DFT results

HSE06 at r²SCAN's lattice run on indium monophosphide (InP), C substitutional on P paired with an O substitutional on P, charge 0, Cs symmetry, local vibrational mode: the 3rd highest of 6, mainly a stretch of In-C (remark: the structure may be metastable in r2SCAN) finished: harmonic wavenumber (64-site cell, one k-point) = 489 cm-1
r²SCAN+rVV10 run on hydroxylated monoclinic HfO2(-111), with 2.3 terminal OH and 2.3 bridging OH per nm², band of the skeletal bend at S bonded to C and three O (mixed with the bend of OH bonded to two Hf; the higher in wavenumber of 2 such; 4 modes per cell) at the reacting site after the step OH* + MeSO3H → O3SMe* + H2O, 1.3 nm² cell (remark: such values missed their lab check in r2SCAN+rVV10; the product may have lower forms) finished: harmonic wavenumber (intensity-weighted mean) = 532 cm-1, harmonic wavenumber with D in place of H = 511 cm-1
PBEsol run on β-Si3N4(0001) with surface densities of 6.0 nm⁻² for NH2 and 6.0 nm⁻² for NH, band of the bend of NH bonded to two Si (mixed with the antisymmetric Si-N stretch of NH bonded to two Si; the 2nd highest in wavenumber of 3 such; one mode per cell) at the reacting site before the step N-HfCl3* + NH3 → N-HfCl2(NH2)* + HCl (earlier: HfCl4 binds at N-H and loses Cl as HCl), simulation cell of 1.5 nm² (remark: such values missed their lab check in r2SCAN+rVV10) finished: harmonic wavenumber = 1120 cm-1
rev-vdW-DF2 run on low-cristobalite SiO2(101) (single-silanol coverage: 4.9 nm⁻²), band of the O-H stretch of weakly hydrogen-bonded OH bonded to Si (one mode per cell) at the reacting site after the step O-H* + Ir(MeCp)(chd) → O-Ir(chd)* + MeCpH (chd = 1,3-cyclohexadiene), simulation cell of 1.6 nm² (remark: such values missed their lab check in r2SCAN+rVV10; the product may have lower forms) finished: harmonic wavenumber = 3653 cm-1
PBEsol run on bare Si(111)-2×2 with adatoms, band of the symmetric Ge-H stretch of GeH3 bonded to Si (2 modes per cell) at the reacting site after the step Ge2H6(g) → GeH3* + GeH3* (at an adatom and the nearest rest atom (bare Si and bare Si)), simulation cell of 1.5 nm² (remark: the product may have lower forms) finished: harmonic wavenumber (intensity-weighted mean) = 2057 cm-1
RPBE at r²SCAN's lattice run on 4H-carborundum (space group P6_3mc, hexagonal), Al substitutional on Si paired with an O interstitial, 4H polytype, charge 0, Cs symmetry, local vibrational mode: the 2nd highest of 2, mostly of atoms other than the defect's O (remark: may lie within the host's longitudinal optical band) finished: harmonic wavenumber = 992 cm-1
PBEsol run on Ge(100)-(2×1) with coadsorbed SH and H (one pair per dimer, all SH along one edge of the dimer row), band of the Ge-H stretch of GeH bonded to three Ge (4 modes per cell) at the reacting site before the step S-H* + HfCl4 → S-HfCl3* + HCl, simulation cell of 1.3 nm² finished: harmonic wavenumber (intensity-weighted mean) = 2011 cm-1
r²SCAN+rVV10 run on hydroxylated α-Al2O3(0001) with a bridging OH density of 15.3 nm⁻², band of the C-O stretch of CO bonded to Ru (the lower in wavenumber of 2 such; one mode per cell) at the reacting site after the step Ru(dmbd)(CO)3 → Ru(dmbd)(CO)2* + CO (dmbd = 2,3-dimethylbutadiene), simulation cell of 1.4 nm² (remark: such values missed their lab check in r2SCAN+rVV10; the product may have lower forms) finished: harmonic wavenumber = 1973 cm-1, harmonic wavenumber with D in place of H = 1972 cm-1